formula  case  method  remark  change from the bulk in the spacing between cation layers 7 and 8 (counted from the face with the higher vacuum level) [%]
a free-standing (111) film of 8 cation layers cut from cubic P-43m ZrO2  bare, held to its symmetry  r2SCAN+rVV10  this method missed its lab check; keeps its phase only while its symmetry is held  -1.6